Simulation summary

Within scalar-relativistic r2SCAN, an isolated pair of neutral Cd and W atoms (lowest electronic state found, spin-unrestricted) (remark: spin-contaminated, so the true ground state's may differ) is found to have a net number of unpaired spins (0.4 Å apart) of 2.
Within r2SCAN on HSE06 geometries, a N-for-O substitution in argutite (germania) (charge 0, spin 1/2, about C2v symmetry, nucleus: O with 3 Ge at 1.88 to 1.90 Å, 2.47 Å from the atom with the most spin) is found to have a quadrupole coupling eQVzz/h of ¹⁷O of 7.41 MHz and a net spin on the atom (in its Voronoi cell) of 0.002 electrons.
a free-standing (100) slab of monoclinic (P21/c) ZrO<sub>2</sub> with 6 cation layers (28 Å² surface cell, 2 H<sub>2</sub>O added to each of the top and bottom faces) was studied in one-shot HSE06 on r2SCAN+rVV10 orbitals and geometries (remark: this method missed its lab check; sensitive to the arrangement of H; the k-mesh can miss a band edge), where its ionisation energy (from the bulk band edge, mean of both faces) equals 7.52 eV.
the reaction MoF5* → MoF4* + F* on Mo(321) was studied in harmonic transition-state theory on rev-vdW-DF2 (remark: this method missed its lab check on barriers; it probably has a faster way to split), where its log10 of the forward rate constant in s⁻¹ (200 °C) equals 12.3, its log10 of the forward rate constant in s⁻¹ (300 °C) equals 12.4, its log10 of the forward rate constant in s⁻¹ (400 °C) equals 12.4, its log10 of the backward rate constant in s⁻¹ (300 °C, per site at unit coverages) equals -0.6 and its log10 of the reaction probability per collision from the gas (300 °C) equals 0.0.
Within ωB97M-V//ωB97X-D3(BJ), gaseous SiH2(NMe2)⁺ (cation of: (dimethylamido)dihydridosilicon) is found to have a ground-state spin multiplicity of 1.
Within harmonic transition-state theory on rev-vdW-DF2, the reaction Ni(dmap)2* → Ni(CH3N(CH3)CH2C(CH3)O)(dmap)* + H* on Si-terminated NiSi2(111) (dmap: 1-dimethylamino-2-propoxide) (remark: this method missed its lab check on barriers; only an estimate, as no saddle converged) is found to have a log10 of the forward rate constant in s⁻¹ (200 °C) of 9.0, a log10 of the forward rate constant in s⁻¹ (300 °C) of 9.9, a log10 of the forward rate constant in s⁻¹ (400 °C) of 10.6, a log10 of the backward rate constant in s⁻¹ (300 °C, per site at unit coverages) of -4.6 and a log10 of the reaction probability per collision from the gas (300 °C) of 0.0.
A suspended 0.81 nm diameter [111]-oriented nanowire of cubic ruthenium aluminide (Pm-3m, no. 221) (Al<sub>10</sub>Ru<sub>10</sub> per period, 20 atoms in total) was studied in PBEsol + non-self-consistent spin-orbit coupling on rescaled r2SCAN geometries (remark: functionals differ widely on its moments), where its density of states at the Fermi level equals 1.03 states/(eV atom).
Within B2GP-PLYP-D3(BJ)//ωB97X-D3(BJ), the reaction B(SiH<sub>3</sub>)(g) + e⁻ → B⁺(g) + SiH<sub>3</sub>(g) + 2e⁻ (remark: not checked against measurements; a structure keeps a stray imaginary mode) is found to have a thermochemical threshold energy at 0 K of 10.88 eV.
A Zn atom (bonded to 4 O; 3.37 Å from the defect) at an O vacancy holding two H (charge +2; as one H on metal and a hydroxyl; the missing O was bonded to 2 In and 2 Zn; nearest metals Zn at 1.8 Å, In at 2.1 Å, In at 2.4 Å, Zn at 3.0 Å and Ga at 3.4 Å) in a-In–Ga–Zn–O with cation ratio In:Ga:Zn = 1:1:2 was studied in HSE06 on r2SCAN geometries (remark: such values missed their lab check; a learned potential made the glass), where its quadrupole coupling C_Q of ⁶⁷Zn equals 20.4 MHz.
Within r2SCAN ΔSCF on r2SCAN+rVV10 geometries, a surface Ru atom (bonded to 9 Ru, and to Cl and Al of the adsorbate; level with the adsorbate-free surface's top heavy atom; one of 2 alike) beside intact adsorbed AlCl3 on bare Ru(0001) surface (areal coverage of 0.99 per square nanometer) (remark: its lab check passed, but had no case like this; at best metastable, as a reacted form is lower) is found to have a core-level Ru 3d5/2 binding energy (from the Fermi level, calibrated to one measured line) of 279.78 eV, a core-level Ru 3d5/2 binding-energy shift (relative to the substrate's own line) of -0.22 eV, an initial-state part of the Ru 3d5/2 shift (relative to the substrate's own line) of -0.17 eV and a final-state (screening) part of the Ru 3d5/2 shift (relative to the substrate's own line) of -0.05 eV.
A Zn atom (bonded to 4 O at 1.87 to 2.05 Å) in low-density a-InGaZnO<sub>4</sub> (ρ = 4.75 g/cm³) (pristine structure from quench run 5) was studied in r2SCAN (remark: such values missed their lab check; a learned potential made the glass), where its quadrupole coupling C_Q of ⁶⁷Zn equals 26.8 MHz and its field-gradient asymmetry η equals 0.65.
Within r2SCAN+rVV10, rutile TiO2 with 2 Al for Ti and 1 O vacancy in 8 formula units (lowest arrangement found, (110) film strained 50% of the way to the lattice of SnO2, space group P1) (remark: not checked against measurements) is found to have a mean bond length of Al of 1.903 Å, a shortest bond of Al of 1.803 Å, an effective coordination number of Al of 5.4, a largest displacement of Al from its ideal site of 0.32 Å, a mean bond length of Ti of 1.934 Å and a shortest bond of Ti of 1.774 Å.
Within r2SCAN, migration of the B interstitial in cubic tungsten (Im-3m, no. 229) (at the highest-energy saddle point for 3D diffusion, B coordinated by 4 W) is found to have a vibrational energy ħω of B in the fixed host (lower of two modes across the path) of 99 meV and a vibrational energy ħω of B in the fixed host (higher of two modes across the path) of 99 meV.
A Ga atom (bonded to 5 O; 3.92 Å from the defect) at interstitial H (charge -1; as H on metal; nearest metals In at 1.9 Å, In at 2.0 Å, In at 2.8 Å, In at 3.1 Å and In at 3.4 Å) in amorphous In-Ga-Zn oxide (In:Ga:Zn = 2:2:1) was studied in r2SCAN (remark: not checked against measurements; a learned potential made the glass; usually not the lowest form at this charge; without the cell's charged background, about 0.2 eV higher per unit of positive charge; with the core hole its sign may differ), where its initial-state Ga 1s binding-energy shift (relative to its element's mean in the defect-free film) equals -0.15 eV and its initial-state Ga 1s binding-energy shift (relative to the same atom without the defect) equals 0.00 eV.
Within DD-r2SCAN, Se on O's site in monoclinic HfO2 (P21/c) (on the O site with 3 Hf neighbours at a mean 2.08 Å, net spin 0 μB at charge 0 and 1 μB at charge -1) is found to have a mass-weighted displacement ΔQ between the charge states (0/-1) of 2.60 amu^½ Å and a largest displacement of an atom between the charge states (0/-1) of 0.19 Å.
Within HSE06 on r2SCAN geometries, In2O3 (Ia-3) with Tl on 6.25% of the In sites (1.9×10²¹ cm⁻³) (periodic array of neutral dopants, site beside 6 O, at the undoped r2SCAN lattice, site symmetry 2, no spin-orbit coupling) (remark: not checked against measurements; another form is close in energy, and other methods may prefer it) is found to have a number of free carriers per dopant in the host's bands of 0.00.
Within transition-state theory on RPBE//r2SCAN+rVV10, the reaction BCl3(g) + H* → BCl2* + HCl(g) (exchange with a surface group; the two bonds swap partners) at a surface Ge atom on H-covered Ge(111) (1.25 nm² cell) (remark: not checked against measurements) is found to have a log10 of the rate of crossing the barrier in s⁻¹ (from the gas at 1 Torr, per free site, 300 °C) of -15.2, a log10 of the rate of crossing the barrier in s⁻¹ (from the gas at 1 Torr, per free site, 400 °C) of -12.6 and a log10 of the rate of crossing the barrier in s⁻¹ (from the gas at 1 Torr, per free site, 500 °C) of -10.6.
gaseous CFBrI⁺ (singlet, cation of: bromofluoroiodomethyl radical) was studied in ωB97X-D3(BJ), where its Hirshfeld charge on the C atom equals 0.15 e, its Hirshfeld charge on the F atom equals 0.07 e, its Hirshfeld charge on the Br atom equals 0.33 e and its Hirshfeld charge on the I atom equals 0.44 e.
Within r2SCAN+rVV10//PBE0-D3(BJ), the gas-phase reaction CH3CH2CH2N(CH3)CH3 → CH3CH2CH2 + N(CH3)2 (remark: not checked against measurements) is found to have a reaction enthalpy at 298 K of 288.0 kJ/mol.
Within CCSD(T)//ωB97X-D3(BJ), electron-impact cracking of SnCl(NH<sub>2</sub>)<sub>2</sub> gas to SnCl(NH<sub>2</sub>)⁺ + NH<sub>2</sub> + 2e⁻ (remark: not checked against measurements) is found to have a thermochemical threshold energy at 0 K of 10.25 eV.
A Be-for-Si substitution in 4H-silicon carbide (P6<sub>3</sub>mc, no. 186) (4H polytype, Si(h) site, q = -2, no phonon-carrier scattering, defect concentration 1×10²⁰ cm⁻³, directionally averaged) was studied in HSE06 (partly with r2SCAN force constants) + T-matrix and Boltzmann transport (remark: the same calculation in r2SCAN missed its lab check on dopants that give free carriers; the defect's scattering is probably a little low; the change in the bonds probably reaches beyond the atoms calculated), where its reduction of the lattice thermal conductivity at 300 K equals 22 % and its added thermal resistivity at 300 K equals 0.61 m K/kW.
C-doped monoclinic Hf<sub>0.5</sub>Zr<sub>0.5</sub>O<sub>2</sub> (P21/c) with 3.12% of cation sites substituted (zero stress, one Zr<sub>16</sub>Hf<sub>15</sub>CO<sub>64</sub> special quasirandom structure (SQS)) was studied in r2SCAN (remark: not checked against measurements), where its mean optical permittivity equals 4.62.
Within r2SCAN-D4/SMD//B3LYP-D4, aqueous-phase, H<sub>2</sub>PO<sub>4</sub>⁻-mediated Si–N hydrolysis of the SiN_x cluster model Si(NH<sub>2</sub>)<sub>3</sub>-NHSiH<sub>3</sub> (plus 3 explicit H2O, etchant conc. 1 M, proceeding associatively) (remark: this method missed its lab check) is found to have a Gibbs energy of the reactant complex relative to the separated reactants (25 °C) of 5.1 kJ/mol, a Gibbs energy of the first transition state relative to the separated reactants (Si-O forms, 25 °C) of 28.6 kJ/mol, a Gibbs energy of the first intermediate relative to the separated reactants (adduct, 25 °C) of -1.0 kJ/mol, a Gibbs energy of the second transition state relative to the separated reactants (H transfer, 25 °C) of -0.7 kJ/mol, a Gibbs energy of the second intermediate relative to the separated reactants (adduct, 25 °C) of -24.3 kJ/mol and a Gibbs energy of the third transition state relative to the separated reactants (H transfer, 25 °C) of -14.8 kJ/mol.
CH<sub>3</sub>C(O)CHC(CH<sub>2</sub>)O* on Al/Sc-terminated Al<sub>3</sub>Sc(111) was studied in rev-vdW-DF2, where its net Bader charge on the adsorbate equals -1.85 e, its work function change on adsorption (one adsorbate per 1.16 nm²) equals -0.73 eV and its highest harmonic wavenumber of the adsorbate equals 3139 cm-1.
Within HSE06 (partly with r2SCAN force constants) + T-matrix and Boltzmann transport, Be on a lattice site in diamond (carbon) (q = -2, no scattering by free electrons or holes) (remark: the same calculation in r2SCAN missed its lab check on dopants that give free carriers; from a small supercell, whose images affect the defect strongly) is found to have a threshold defect concentration (lowering the lattice thermal conductivity at 300 K by 10%) of 8.9e+18 cm⁻³ and a threshold defect concentration (lowering the lattice thermal conductivity at 300 K by 50%) of 1.6e+20 cm⁻³.
a rutile TiO<sub>2</sub> supercell (8 formula units) with 1 Hf substituting for Ti ((001) film, +2% epitaxial strain, C2 phase, parent rutile axes a ≤ b) was studied in r2SCAN+rVV10 (remark: not checked against measurements; functionals disagree on how polar it is; the cell is polar, so this may be a frozen ferroelectric's response; undoped rutile TiO2 comes out much too soft; includes local shifts around the defects), where its ionic polarization from formal charges equals 5.8 μC/cm².
a polar o-phase (Pca21) Hf<sub>0.5</sub>Zr<sub>0.5</sub>O<sub>2</sub> (001) layer between two grounded Ir (001) contacts (film thickness 8 cation planes, chemically ordered alloy, face-centered cubic iridium strained in-plane to match the film, atomically sharp interfaces, single-domain state, P measured from cubic fluorite) was studied in PBEsol with a finer k-mesh on r2SCAN+rVV10 geometries (remark: the same calculation in r2SCAN+rVV10 missed its lab check; the electrode is strained by up to 7.4%; an electrode reconstructed; includes any change in the interface's bonding), where its change in the electron barrier on polarization switching (pointing away from the electrode minus toward it) equals -0.43 eV.
Within LAK on r2SCAN geometries, an O atom (bonded to 3 In; to 3 In and 1 Zn without the defect; 2.11 Å from the defect) at an O vacancy holding one H (charge -1; as H on metal; the missing O was bonded to 2 In, 1 Ga and 1 Zn; nearest metals Zn at 1.9 Å, Ga at 2.0 Å, In at 2.1 Å, In at 2.4 Å and Ga at 3.4 Å) in amorphous In-Ga-Zn oxide (In:Ga:Zn = 3:1:2) (remark: such values missed their lab check; a learned potential made the glass; it may ionize in a larger cell; metals trap two of the electrons, and in HSE06 such forms are almost never as stable as charge +1) is found to have a quadrupole coupling C_Q of ¹⁷O of 2.78 MHz.
Within r2SCAN, an O atom (bonded to 1 Ga and 3 Zn; to 1 Ga and 2 Zn without the defect; 2.76 Å from the defect) at an O vacancy holding two H (charge +2; as one H on metal and a hydroxyl; the missing O was bonded to 2 Ga and 1 Zn; nearest metals Ga at 1.8 Å, Zn at 1.9 Å, Ga at 2.0 Å, Ga at 3.2 Å and Ga at 3.4 Å) in amorphous In-Ga-Zn oxide (In:Ga:Zn = 1:1:4) (remark: such values missed their lab check; a learned potential made the glass) is found to have a quadrupole coupling C_Q of ¹⁷O of -3.48 MHz and a field-gradient asymmetry η of 0.60.
Within PBEsol, antipolar Pbca-ZrO<sub>2</sub> with 6.25% of the host cations replaced by silicon (lattice-matched to the polar phase's (001) plane under -2% biaxial strain, own minimum-energy orientation, cation disorder from a single Zr<sub>30</sub>Si<sub>2</sub>O<sub>64</sub> SQS) (remark: not checked against measurements) is found to have an energy relative to the polar Pca21 film of 3.2 meV per formula unit.
the polar Pca2₁ phase of Hf<sub>0.5</sub>Zr<sub>0.5</sub>O<sub>2</sub> with 6.25 cat.% Yb and compensating vacancies on 1.56% of O sites (at zero stress, single quasirandom Hf<sub>15</sub>Zr<sub>15</sub>Yb<sub>2</sub>O<sub>63</sub> supercell without domain walls, tensor axes: 1 long axis, 3 along P (P = 0 in fluorite)) was studied in r2SCAN+rVV10 (remark: not checked against measurements), where its elastic constant C44 equals 87 GPa, its elastic constant C55 equals 84 GPa and its elastic constant C66 equals 120 GPa.
Within r2SCAN, migration of the Be interstitial in β-gallium(III) oxide (path: the lowest for long-range travel along one line, charge +2) (remark: not checked against measurements) is found to have a migration barrier at a hydrostatic volume change of -1.5% of 0.903 eV, a migration barrier at a hydrostatic volume change of +1.5% of 0.843 eV, a migration barrier at -2% biaxial strain in the (001) plane of 1.030 eV, a migration barrier at +2% biaxial strain in the (001) plane of 0.751 eV, a migration barrier at -1% strain under uniaxial stress along [100] of 0.876 eV and a migration barrier at +1% strain under uniaxial stress along [100] of 0.874 eV.